Calculated properties

A mercury substitutional (Hg_Ge) in Ge (at the measured lattice, charge -1, spin 1/2, about Cs symmetry, nucleus: Ge with 3 Ge at 2.42 to 2.45 Å and 1 Hg at 2.51 Å, 4.1 Å from the atom with the most spin, mean of 2 alike) was studied in HSE (remark: probably depends on the cell's size; sensitive to the k-mesh; the isotropic part lacks core polarization), where its germanium-73 hyperfine tensor eigenvalue closest to zero equals -2.76 MHz, its germanium-73 hyperfine tensor eigenvalue with the middle absolute value equals -3.14 MHz and its ⁷³Ge A-tensor eigenvalue of largest magnitude equals -10.3 MHz.